First-principles data

We ran r2SCAN+rVV10 on monoclinic ordered Ga<sub>0.25</sub>Al<sub>0.75</sub>P in Cm and found that its bulk modulus is 91 GPa.
We ran r2SCAN on MgCu6Zn5 in C2/m and found that its bulk modulus is 121 GPa.